[DFT-LDA] palladium tin sulfide (PdSnS4) in C2/m: calculated direct band gap = 0.848 eV
[TASK] Ca2LiPSe in P4/mmm: calculated direct band gap = 3.072 eV
[r2SCAN+D3(BJ)] ZnSiN2 in R3m, at a pressure of 15 GPa: calculated direct band gap = 1.542 eV
[TPSSh] zinc-blende SiGe: calculated direct band gap = 2.730 eV
[DFT-LDA] TaCu3S2Te2 in Cmm2, under uniaxial strain of +1.5% in the [010] direction: calculated direct band gap = 1.708 eV
[HSE06 hybrid DFT] zinc-blende AlAs in F-43m, under uniaxial strain of +1.5% in the [110] direction: calculated direct band gap = 2.761 eV; vs experiment: unstrained AlAs (F-43m): smallest direct gap 3.0 eV (298 K)
[DFT-LDA] lithium oxide (Li2O) in P42/mnm, ε_biax = -1.2% in the (110) plane: calculated direct band gap = 3.403 eV
[HSE06 hybrid DFT] Cu2ZnGeTe4 in I-42m: calculated direct band gap = 0.578 eV
[HSE06 hybrid DFT] potassium aluminum phosphide (K3AlP2) in Ibam, ε_biax = +1.6% in the (001) plane: calculated direct band gap = 1.468 eV
[HSE06 hybrid DFT] silver thallium telluride (AgTlTe) in Pnma, ε_biax = +1.6% in the (001) plane: calculated direct band gap = 1.208 eV, strain energy Es = 1.500 meV/atom, average in-plane normal stress (+ tensile, − compressive) = 0.509 GPa
[DD-r2SCANH] strontium lead oxide (SrPbO2) in Pmmn: calculated direct band gap = 2.855 eV
[r2SCAN meta-GGA] In2Ga3P2As3 in Imm2: calculated direct band gap = 0.746 eV
[HSE06+D3(BJ)] Bi3AlS6 in R3m: calculated direct band gap = 1.577 eV
[r2SCAN+D3(BJ)-ATM] strontium titanium oxide (SrTiO3) in P21/m, under uniaxial strain of -3% in the [001] direction: calculated direct band gap = 4.578 eV; vs experiment: unstrained SrTiO3 (Pm-3m): smallest direct gap 3.74 eV (photoelectrolysis quantum efficiency)
[HSE06 hybrid DFT] L21 Ru2TiSi: calculated direct band gap = 1.261 eV
[B3PW91] GeZr2TiO8 in Cmm2, fixed HfZr2TiO8 cell: calculated direct band gap = 3.952 eV